According to optB88-vdW//r²SCAN+rVV10, the reaction [C4H9S]* + InMe3 → Me* + [C4H9S]InMe2 (InMe3 = trimethylindium) at a full inhibitor layer of butanethiol (bound by BuSH → C4H9S* + ½ H2; 5.6 per nm²) on clean (100) surface of TiN (surface cell area 1.78 nm²) (remark: not checked against measurements; from a constrained structure, not a true saddle; its electronic state is in doubt; the constraint may raise the top; the reference layer relaxed to a lower form) has an activation barrier (from the adsorbed state) of 2.13 eV.
At the r²SCAN+rVV10 level, the reaction MoH2(PhEt)* + H2 → MoH2(H2)* + PhEt on Si(100)-(2×1), with one H on each dimer atom, carrying the product of Mo(PhEt)2 → Mo(PhEt)* + PhEt (with further changes of bonds) (surface cell area 1.18 nm²) (remark: not checked against measurements; a lower path may exist; the precursor's own reaction is doubtful; the products lie above the transition state) shows an activation barrier (from the adsorbed state) of 1.75 eV and a transition-state energy (relative to the separated reactants) of 1.68 eV.
At the rev-vdW-DF2//r²SCAN+rVV10 level, the reaction N-H* + MoOCl4 → N-MoOCl3* + HCl on α-cristobalite SiO2(101) with 4.9 NH2 per nm² (1.63 nm² cell) (remark: r2SCAN+rVV10 missed its lab check on barriers; the slab has a lower form; the surface is metastable, as it has a lower form) shows an activation barrier (from the adsorbed state) of 0.70 eV and a transition-state energy (relative to the separated reactants) of -0.38 eV.
At the optB88-vdW//r²SCAN+rVV10 level, the reaction O-[C4H12NSi]* + MoO2(acac)2 → O-MoO(acac)2(O[C4H12NSi])* (MoO2(acac)2 = bis(acetylacetonato)dioxomolybdenum) at a full inhibitor layer of bis(dimethylamino)dimethylsilane (bound by SiMe2(NMe2)2 + H* → SiC4H12N* + C2H7N; 1.8 per nm²) on amorphous Al2O3 with 7.2 OH per nm² (1.11 nm² cell) (remark: not checked against measurements; crowded by its periodic images; one patch of a glass that a learned potential made; the slab has a lower form) shows an activation barrier (from the adsorbed state) of 2.52 eV.
At the r²SCAN+rVV10 level, the reaction N-H* + Hf(OtBu)4 → N-Hf(OtBu)3* + tBuOH (Hf(OtBu)4 = tetrakis(tert-butoxo)hafnium) on a-Si2N2O with NH2, OH and NH surface densities of 1.7, 3.4 and 3.4 nm⁻² (surface cell area 1.18 nm²) (remark: this method missed its lab check on barriers; a lower, reacted state exists; crowded by its periodic images; its edge-sharing tetrahedra may be unusually reactive; one patch of a glass that a learned potential made; the slab has a lower form) shows an activation barrier (from the adsorbed state) of 0.67 eV.
At the ωB97M-V//r²SCAN+rVV10 level, the reaction C4H9S* → C4H8 + S* + H* at a full inhibitor layer of butanethiol (bound by BuSH → C4H9S* + H*; 0.8 per nm²) on clean a-HfO2 surface (surface cell area 1.19 nm²) (remark: r2SCAN+rVV10 missed its lab check on layers' densities and losses; one patch of a glass that a learned potential made) shows an activation barrier of 2.83 eV, a reaction energy (to the adsorbed products) of 0.66 eV, a reaction energy (to the separated products) of 1.25 eV and a desorption energy of the gaseous product of 0.59 eV.
According to rev-vdW-DF2//r²SCAN+rVV10, the reaction Mo(MeCp)(CO)2(NO) → Mo(MeCp)(CO)(NO)* + CO (Mo(MeCp)(CO)2(NO) = dicarbonyl(methylcyclopentadienyl)(nitrosyl)molybdenum) on native oxide of tungsten, modeled as amorphous WO3 with 4.1 OH per nm² (surface cell area 1.46 nm²) (remark: r2SCAN+rVV10 missed its lab check on barriers; a lower path may exist; one patch of a glass that a learned potential made) has an activation barrier (from the adsorbed state) of 1.40 eV and a transition-state energy (relative to the separated reactants) of 0.65 eV.
According to optB88-vdW//r²SCAN+rVV10, the reaction Ge-H* + RuO4 → Ge-(RuO4·H)* on Ge(100)-(2×1), with one H on each dimer atom (1.28 nm² cell) (remark: r2SCAN+rVV10 missed its lab check on barriers; a lower path may exist; an electron probably moves on adsorption; the path was followed in a higher electronic state) has an activation barrier (from the adsorbed state) of 0.15 eV.
At the rev-vdW-DF2//r²SCAN+rVV10 level, the reaction MoO2Cl2 → MoOCl2* + O* on clean NiSi(010) facet (space group No. 62 in the Pnma setting, shortest lattice vector b) (surface cell area 1.13 nm²) (remark: r2SCAN+rVV10 missed its lab check on barriers; a structure isn't fully relaxed; includes a rearrangement of the surface; other bonds change too; the adsorbed molecule has a nearly broken bond; the slab has a lower form) shows an activation barrier (from the adsorbed state) of 1.46 eV.
According to rev-vdW-DF2//r²SCAN+rVV10, the reaction RuCpEt(CO)2 → RuC7H5O2* + C2H5* (RuCpEt(CO)2 = dicarbonyl(cyclopentadienyl)(ethyl)ruthenium) on disordered RuO2/Ru(0001) with 3.8 OH nm⁻², a stand-in for ruthenium's native oxide (surface cell area 1.57 nm²) (remark: r2SCAN+rVV10 missed its lab check on barriers; its electronic state is in doubt; one patch of a glass that a learned potential made) has an activation barrier (from the adsorbed state) of 1.27 eV and a transition-state energy (relative to the separated reactants) of 0.45 eV.
At the ωB97M-V//r²SCAN+rVV10 level, the reaction N-H* + Ni(dmap)2 → N-Ni(dmap)* + Hdmap (Ni(dmap)2 = bis(1-dimethylamino-2-propoxo)nickel) on NH2/NH-terminated amorphous Si3N4 (4.3 NH2/nm², 4.3 NH/nm²) (surface cell area 2.33 nm²) (remark: r2SCAN+rVV10 missed its lab check on barriers; a lower, reacted state exists; a structure isn't fully relaxed; its edge-sharing tetrahedra may be unusually reactive; its electronic state is in doubt; one patch of a glass that a learned potential made; the slab has a lower form) shows an activation barrier (from the adsorbed state) of 1.10 eV.
At the r²SCAN+rVV10 level, the reaction RuCpEt(CO)2 → C9H9O2Ru* + H* (by C-H scission, on the surface's metal atoms; RuCpEt(CO)2 = dicarbonyl(cyclopentadienyl)(ethyl)ruthenium) on distorted cubic TaN(100), bare (surface cell area 1.54 nm²) (remark: this method missed its lab check on barriers; a structure isn't fully relaxed; the ideal slab's distortion is peculiar to this cell) shows an activation barrier (from the adsorbed state) of 1.42 eV and a transition-state energy (relative to the separated reactants) of -1.56 eV.